[PBEsol] Ti2CrCoPt2Al2 [P4mm]: total magnetic moment per atom = 0.09 μB per atom
[mBEEF] Ba3Ce4O9 [R3]: total magnetic moment per atom = 0.25 μB per atom
[SOGGA] Cr₇Ga [I4/mmm] (remark: doubtful): total magnetic moment per atom = 0.30 μB per atom
[r2SCAN] Co₄Hf₃V [P4/mmm]: total magnetic moment per atom = 0.63 μB per atom
[LAK] Al₆Co₅Pd [Cmmm]: total magnetic moment per atom = 0.23 μB per atom
[MS0] BrCr₂ITe₂ [Pmm2], AFM stacking of FM (110) layers: total magnetic moment per atom = 0.00 μB per atom
[r²SCAN+rVV10] CrS₂Sb₃Se₆ [C2/m]: total magnetic moment per atom = 0.18 μB per atom
[HSE06] FeLa₂Rh₄Sb₃ [P4̄m2], at the lattice parameters of La₂Rh₄FeAs₃: total magnetic moment per atom = 0.33 μB per atom
[HSE06] HfO₈Ta₂Ti [P2/m], at p = 7.5 GPa: total magnetic moment per atom = 0.17 μB per atom
[MS1] AuCoNa₂O₄ [Pm]: total magnetic moment per atom = 0.00 μB per atom
[r²SCAN+SOC] CoInRuV [P4mm]: total magnetic moment per atom = 0.30 μB per atom
[PBEsol] GeLaMn [P4/nmm], uniaxially strained by -1% along [001]: total magnetic moment per atom = 0.60 μB per atom
[mBJ] AlNb₂O₈V [Cm], spin-polarized, FM: total magnetic moment per atom = 0.17 μB per atom
[r2SCAN] GaPdV₆ [Pm3̄]: total magnetic moment per atom = 0.27 μB per atom
[M06] La₂LiO₆Ru [C2/m]: total magnetic moment per atom = 0.30 μB per atom
[PBEsol] Co₄Fe₄N [I4/mmm], sheared by +3.6% between the [110] and [001] axes: total magnetic moment per atom = 1.74 μB per atom